First-principles data

* P in place of one Si atom 4.5 Å below the Si-terminated hexagonal MoSi2(10-11) surface: RPBE on rescaled rev-vdW-DF2 geometries (remark: the same calculation in rev-vdW-DF2 missed its lab check on pure metals) E_subst for P replacing Si, with μ(P) = E(PH3, gas) − (3/2)E(H2, gas) and μ(Si) = E(solid Si) per atom 0.45 eV